Simulation summary

TM predicts that the (110) GaIr2Zn surface in P4/mmm (film 8.5 angstroms in thickness) has an E_vac − EF of 5.03 eV. r2SCAN+D3(BJ)-ATM predicts that the (110) AuCa5Zn4 surface in P4/mmm (film 10.2 angstroms in thickness) has an E_vac − EF of 3.00 eV. LDA predicts that the neutral V_Se defect in a sheet of Hf3S2SeTe3 (36 atoms per supercell) (remark: doubtful) has an E_vac − EF of 4.70 eV. r2SCAN gives the (001) Ge2NiPd2V surface in P-4m2 (film 6.6 angstroms in thickness) an E_vac − EF of 4.66 eV.